Simulation summary

rev-vdW-DF2 run on SiH2OC(CH3)(CHC(CH3)(O)) on Ni(111) (remark: some starts fell apart, so it may be short-lived) finished: d_O–Si of the adsorbed species = 1.69 angstrom, longest Si–H bond in the adsorbed species = 1.80 angstrom
rev-vdW-DF2 run on SiH2OC(CH3)(CHC(CH3)(O)) on Mo(111) (remark: some starts fell apart, so it may be short-lived) finished: d_O–Si of the adsorbed species = 1.82 angstrom, d_Si–H of the adsorbed species = 1.64 angstrom
rev-vdW-DF2 run on SiH2OC(CH3)(CHC(CH3)(O)) on Ru(10-15) (remark: some starts fell apart, so it may be short-lived) finished: d_O–Si of the adsorbed species = 1.68 angstrom, longest Si–H bond in the adsorbed species = 1.88 angstrom
rev-vdW-DF2 run on SiOCH(CH2N(CH3)2)(CH3) adsorbed on Ni/Si-terminated NiSi(111) finished: d_O–Si of the adsorbed species = 1.68 angstrom
rev-vdW-DF2 run on SiOC(CH3)(CHC(CH3)(O)) adsorbed on Si-terminated IrSi(011) (axes b < a < c) finished: d_O–Si of the adsorbed species = 1.63 angstrom